DFT results

When CH$_3$CH$_2$CH$_3$ on Ru(10$\bar{1}$5) is calculated with r2SCAN+rVV10//rev-vdW-DF2 (remark: the same calculation in rev-vdW-DF2 missed its lab check on binding energies), the G$_{ads}$ (harmonic), 10 Pa, 200 °C is 0.22 eV, the G$_{ads}$ (harmonic), 10 Pa, 300 °C is 0.46 eV and the G$_{ads}$ (harmonic), 10 Pa, 400 °C is 0.69 eV.

We ran r2SCAN+rVV10//rev-vdW-DF2 on MoBr3 adsorbed on Mo(321) (remark: the same calculation in rev-vdW-DF2 missed its lab check on binding energies; some starts fell apart, so it may be short-lived) and found that its G$_{ads}$ (harmonic), 10 Pa, 200 °C is -4.61 eV, its G$_{ads}$ (harmonic), 10 Pa, 300 °C is -4.32 eV and its G$_{ads}$ (harmonic), 10 Pa, 400 °C is -4.04 eV.

When adsorbed CH$_3$CH$_2$CH$_3$ on Al-terminated θ-CuAl$_2$(001) is calculated with rev-vdW-DF2 (remark: this method missed its lab check on binding energies), the G$_{ads}$ (harmonic), 10 Pa, 200 °C is 0.78 eV, the G$_{ads}$ (harmonic), 10 Pa, 300 °C is 0.99 eV and the G$_{ads}$ (harmonic), 10 Pa, 400 °C is 1.20 eV.

We ran rev-vdW-DF2 on adsorbed SiH$_3$N(CH$_3$)$_2$ on Ni/Si-terminated NiSi(111) (remark: this method missed its lab check on binding energies; some starts fell apart, so it may be short-lived) and found that its G$_{ads}$ (harmonic), 10 Pa, 200 °C is 0.21 eV, its G$_{ads}$ (harmonic), 10 Pa, 300 °C is 0.49 eV and its G$_{ads}$ (harmonic), 10 Pa, 400 °C is 0.77 eV.